When Fe14AlSn (Cmmm) (+1% biaxial strain in the (010) plane) is calculated with CHGNet 0.3.0 (machine-learned potential), the energy relative to the unstrained cell is 1.481 meV/atom and the mean in-plane stress, positive in tension is 1.919 GPa. When orthorhombic GeSe2 (Fdd2) (+3.6% shear strain between [100] and [010]) is calculated with r²SCAN, the energy relative to the unstrained cell is 1.670 meV/atom and the shear stress is 0.479 GPa. When monoclinic Sr3Hg2P4 (C2/m) (+2% biaxial strain in the (010) plane) is calculated with r²SCAN, the energy relative to the unstrained cell is 5.916 meV/atom and the mean in-plane stress, positive in tension is 1.924 GPa. We ran MACE-MPA-0+D3(BJ) (machine-learned potential) on stannite-type Cu2ZnSnS4 (+2.25% uniaxial strain along [110]) and found that its energy relative to the unstrained cell is 2.307 meV/atom and its uniaxial stress, positive in tension is 1.669 GPa.